Computed values

(101)-oriented α-cristobalite SiO₂ with a single-silanol surface concentration of 4.9 × 10¹⁴ cm⁻², V atom (in C9H22O4V; bonded to 4 O, and to O of the surface) of the adsorbed product of the step O-H* + VO(OiPr)3 → O-V(OH)(OiPr)3*, areal coverage of 0.61 per square nanometer | r²SCAN on r²SCAN+rVV10 geometries (remark: the product may have lower forms) | Bader atomic charge q(V) in the electronic ground state: 2.28 e | Bader charge of V with the core hole (hole charge included): 1.95 e | Bader electrons gained by the adsorbate upon core-hole creation (overestimates the charge transfer): 0.31
molybdenum monocarbide in #187, vanadium interstitial | DFT-r2SCAN | q_Bader(V): 0.70 e | μ(V): 0 Bohr magnetons | relaxation volume ΔV_rel: 14.3 Å3 | d_min(V-C): 2.17 Å | d_min(V-Mo): 2.25 Å
molybdenum in #229, brittle cleavage along a (100) sheet of V solutes occupying Mo lattice sites, vanadium sheet concentration 2.52/nm², equivalent to 1 in every 4 primitive planar cells, neutral supercell, to be split at an interlayer distance of 1.58 Å, V in the still intact crystal | DFT-r2SCAN (remark: r2SCAN probably overstates the clean faces' magnetism) | q_Bader(V): 0.69 e | d_min(V-Mo): 2.712 Å | sheet-normal dilatation: -0.03 Å